Calculated properties

tennantite (Cu12As4S13), (110) surface plane by DFT (r2SCAN) -> adsorption energy of whole NH3 in r2SCAN -0.94 eV